hydroxylated rutile SnO2(110), with 4.7 terminal OH and 4.7 bridging OH per nm², reaction O-Sn(tBu)(NMe2)2* + H2O → O-Sn(tBu)(NMe2)(OH)* + HNMe2 (co-reactant's ligand exchange; following O-H* + Sn(tBu)(NMe2)3 → O-Sn(tBu)(NMe2)2* + HNMe2; the grafted Sn is bonded to one O of the surface), 1.29 nm² cell
functional: r²SCAN+rVV10
remark: sensitive to the slab's thickness
d(H–N) at the TS (bond formed): 1.28 Å
d(Sn–O) at the TS (bond formed): 2.43 Å
TS bond length of the O–H bond that is cleaved: 1.21 Å
TS bond length of the Sn–N bond that is cleaved: 2.16 Å
minimum possible magnitude of the imaginary frequency at the saddle point: 765 cm^-1